Calculated properties

Within rev-vdW-DF2, SiH2F* → SiHF* + H* on Co/Si-terminated CoSi(100) is found to have a Si-H distance in the transition state (breaking bond) of 2.37 Å, a magnitude of the transition state's imaginary frequency (rigid slab) of 56 cm-1, a net Bader charge on the adsorbate in the transition state of -0.08 e and a zero-point correction to the forward barrier of -0.08 eV. Within rev-vdW-DF2, the H-transfer step from adsorbed SiH2 to the Ru(0001) surface, SiH2* → SiH* + H* is found to have a Si-H distance in the transition state (breaking bond) of 2.31 Å, a magnitude of the transition state's imaginary frequency (rigid slab) of 297 cm-1 and a net Bader charge on the adsorbate in the transition state of 0.37 e. Within rev-vdW-DF2, the surface step SiH2OC(CH3)(CHC(CH3)(O))* → SiHOC(CH3)(CHC(CH3)(O))* + H* on the Rh(211) surface is found to have a Si-H distance in the transition state (breaking bond) of 2.10 Å, a magnitude of the transition state's imaginary frequency (rigid slab) of 210 cm-1 and a net Bader charge on the adsorbate in the transition state of 0.14 e. Within rev-vdW-DF2, the SiHF_ads → SiF_ads + H_ads step on the Ru/Si-terminated surface of CsCl-type RuSi(110) is found to have a Si-H distance in the transition state (breaking bond) of 2.42 Å, a magnitude of the transition state's imaginary frequency (rigid slab) of 360 cm-1, a net Bader charge on the adsorbate in the transition state of -0.09 e and a zero-point correction to the forward barrier of -0.08 eV. Within rev-vdW-DF2, SiHI2(ads) → SiI2(ads) + H(ads) on Si-terminated RhSi(011) (MnP type, axes b < a < c) is found to have a Si-H distance in the transition state (breaking bond) of 2.43 Å, a magnitude of the transition state's imaginary frequency (rigid slab) of 384 cm-1, a net Bader charge on the adsorbate in the transition state of 0.22 e and a zero-point correction to the forward barrier of -0.07 eV. Within rev-vdW-DF2, the H-transfer step from adsorbed SiH2F2 to the Mo(110) surface, SiH2F2* → SiHF2* + H* (remark: it probably has a faster way to split) is found to have a Si-H distance in the transition state (breaking bond) of 1.92 Å, a magnitude of the transition state's imaginary frequency (rigid slab) of 346 cm-1, a net Bader charge on the adsorbate in the transition state of -0.80 e and a zero-point correction to the forward barrier of -0.04 eV. Within rev-vdW-DF2, the elementary step *SiHN(C(CH3)(NCH3))(CH3) → *SiN(C(CH3)(NCH3))(CH3) + *H over NiSi2(111) (Si-terminated) is found to have a Si-H distance in the transition state (breaking bond) of 1.96 Å, a magnitude of the transition state's imaginary frequency (rigid slab) of 794 cm-1, a net Bader charge on the adsorbate in the transition state of -0.39 e and a zero-point correction to the forward barrier of -0.08 eV. the reaction SiHCH3* → SiCH3* + H* on Si-terminated PtSi(011) (axes b < a < c) was studied in rev-vdW-DF2, where its Si-H distance in the transition state (breaking bond) equals 2.35 Å, its magnitude of the transition state's imaginary frequency (rigid slab) equals 94 cm-1, its net Bader charge on the adsorbate in the transition state equals 0.42 e and its zero-point correction to the forward barrier equals -0.05 eV. Within rev-vdW-DF2, the surface reaction Si2H6(ad) → SiH3SiH2(ad) + H(ad) on the Si termination of C54-TiSi2(111) in the presence of 10.3 preadsorbed Cl atoms per nm² (slab area 1.36 × 10⁻¹⁴ cm² per cell) (remark: the layer has a lower arrangement that the search missed; the barrier may be too high, as the path starts above the reactants' lowest state; the surface itself rearranges; counts from the reactant's rearranged layer; the top may be too high, as its layer is in a higher form than the reactant's; may include a further rebuilding of the surface) is found to have a Si-H distance in the transition state (breaking bond) of 1.75 Å, a magnitude of the transition state's imaginary frequency (rigid slab) of 418 cm-1, a net Bader charge on the adsorbate in the transition state of -0.08 e and a zero-point correction to the forward barrier of -0.06 eV. dissociation of adsorbed SiHCH3 into SiCH3* and H* on Si-terminated NbSi2(10-12) was studied in rev-vdW-DF2, where its Si-H distance in the transition state (breaking bond) equals 1.97 Å, its magnitude of the transition state's imaginary frequency (rigid slab) equals 402 cm-1, its net Bader charge on the adsorbate in the transition state equals -0.31 e and its zero-point correction to the forward barrier equals -0.05 eV. Within rev-vdW-DF2, the elementary step SiH4* → SiH3* + H* on the Si termination of tetragonal MoSi2(112) at 14.5 nm⁻² F precoverage (slab area 1.24 × 10⁻¹⁴ cm² per cell) (remark: the layer has a lower arrangement that the search missed; the barrier may be too high, as the path starts above the reactants' lowest state; the saddle has no imaginary mode on a rigid slab; the surface itself rearranges; the layer rearranges into a higher form than its reference, and a lower one may exist; may include a further rebuilding of the surface) is found to have a Si-H distance in the transition state (breaking bond) of 2.46 Å, a net Bader charge on the adsorbate in the transition state of -0.01 e and a zero-point correction to the forward barrier of 0.03 eV. Within rev-vdW-DF2, the reaction SiH2F* → SiHF* + H* on Si/Ti-terminated Ti5Si3(0001) (remark: the program warned about an electronic state) is found to have a Si-H distance in the transition state (breaking bond) of 2.07 Å, a magnitude of the transition state's imaginary frequency (rigid slab) of 604 cm-1, a net Bader charge on the adsorbate in the transition state of -1.19 e and a zero-point correction to the forward barrier of -0.07 eV. Within rev-vdW-DF2, the reaction cyclo[CH(SiH)CHCHCHCH]* → cyclo[CH(Si)CHCHCHCH]* + H* on Si-terminated TiSi(210) (axes b < c < a) is found to have a Si-H distance in the transition state (breaking bond) of 2.09 Å, a magnitude of the transition state's imaginary frequency (rigid slab) of 468 cm-1, a net Bader charge on the adsorbate in the transition state of -0.75 e and a zero-point correction to the forward barrier of -0.06 eV. dissociation of adsorbed SiH2I into SiHI* and H* on Si-terminated Mo3Si(110) was studied in rev-vdW-DF2, where its Si-H distance in the transition state (breaking bond) equals 2.01 Å, its magnitude of the transition state's imaginary frequency (rigid slab) equals 431 cm-1, its net Bader charge on the adsorbate in the transition state equals -0.36 e and its zero-point correction to the forward barrier equals -0.07 eV.